Simulation summary

crystal, space group, method, result
La₃₂CTe₂₃, I4̄, r²SCAN, calculated density 6.92 g/cm3; ΔE vs. competing phases 63 meV per atom; E_coh per atom 4.77 eV/atom; density of states at the Fermi level 0.43 per eV per atom
NaW3CN3, P-3m1, r²SCAN, calculated density 12.40 g/cm3; ΔE vs. competing phases -50 meV per atom; E_coh per atom 6.39 eV/atom; density of states at the Fermi level 0.07 per eV per atom
Ba₃PoS₂, P6₃/mmc, r2SCAN+rVV10, calculated density 5.17 g/cm3; ΔE vs. competing phases 53 meV per atom; E_coh per atom 4.74 eV/atom
Ga₆In₈O₂₁, P6₃/m, r²SCAN, calculated density 6.75 g/cm3; ΔE vs. competing phases 11 meV per atom; E_coh per atom 4.68 eV/atom
Sr4Zr3N5, R-3m, r²SCAN, calculated density 5.28 g/cm3; ΔE vs. competing phases 124 meV per atom; E_coh per atom 5.26 eV/atom; density of states at the Fermi level 0.37 per eV per atom
Pt₂IrNi₂, R3̄m, r²SCAN, calculated density 17.16 g/cm3; ΔE vs. competing phases 50 meV per atom; E_coh per atom 5.61 eV/atom; density of states at the Fermi level 0.66 per eV per atom
Bi₂Sr₉Te₆, P2₁/c, r2SCAN+rVV10, calculated density 4.99 g/cm3; ΔE vs. competing phases 41 meV per atom; E_coh per atom 3.95 eV/atom
Mo₃N₄, R3̄m, r2SCAN+rVV10, calculated density 8.42 g/cm3; ΔE vs. competing phases 95 meV per atom; E_coh per atom 5.83 eV/atom; density of states at the Fermi level 0.24 per eV per atom